r²SCAN+rVV10 run on HfO2(-111) (monoclinic, fluorinated, F coverage 18.3 nm⁻²), surface O atom (bonded to 3 Hf; 3.3 Å below the adsorbate-free surface's top heavy atom; one of 2 alike) beside intact adsorbed Hf(NMe2)4, surface coverage 0.76 nm⁻² (remark: the surface is metastable, as it has a lower form; a bond of the surface opens) finished: shortest O–Hf bond length = 2.04 Å, length of the longest oxygen–hafnium bond = 2.15 Å
r²SCAN+rVV10 run on a single Ru adatom on Cu(100) with In in a quarter of its top layer (remark: not checked against measurements; the adatom is metastable, as it's lower once it enters or rearranges the surface; it may sink or react before it hops; the added element's arrangement is assumed) finished: lowest hopping diffusion barrier = 0.653 eV, barrier for replacement of a surface-layer atom by the adatom (exchange process) = 0.295 eV